DFT results

| Crystal | System | Functional | Remark | Result |
|---|---|---|---|---|
| clean Si(001)-(2×1) surface, εxx = εyy = +3.0% | reaction Ge2H6(g) → GeH3* + GeH3* (dissociative adsorption; the two halves go to facing atoms of two dimer rows) at whichever two nearby dimer atoms give the lowest path (bare Si and bare Si), 2.51 nm² cell | r2SCAN+rVV10 | not checked against measurements | adsorption energy before reaction (negative if bound) -0.71 eV; reaction energy (from the separated reactants to the product, at the best site found) -2.67 eV |
| α-cristobalite SiO2(101) with 4.9 single silanols per nm² | reaction O-WF5* + H2O2 → O-WF4(OOH)* + HF (co-reactant's ligand exchange; following O-H* + WF6 → O-WF5* + HF; the grafted W is bonded to one O of the surface), 1.63 nm² cell | RPBE//r2SCAN+rVV10 | not checked against measurements | adsorption energy before reaction (negative if bound) -0.33 eV; reaction energy (from the separated reactants to the separated products) 0.46 eV; reaction energy (from the separated reactants to the separated products, at the best site found) 0.20 eV; reaction energy (from the separated reactants to the adsorbed products, before desorption) 0.92 eV; desorption energy of the gaseous product -0.45 eV |